Computed values

With DFT-LDA, we obtain for Ge2Bi2Te5 (space group Cm) (+1.6% biaxial strain in the (001) plane, other dimensions held) (remark: doubtful: the gap is so narrow that the bands may be crossed or inverted) a calculated E$_{gap}$ of 0.03 eV.
With DFT (PBEsol), we obtain for MgZnO$_{2}$ (magnesium zinc oxide) (space group P$\bar{4}$m2) (+5.4% [110]/[001] shear strain) a calculated E$_{gap}$ of 1.59 eV. Experiment gives Mg0.5Zn0.5O (alloy) a band gap of 4.5 eV (film, metastable solid solution).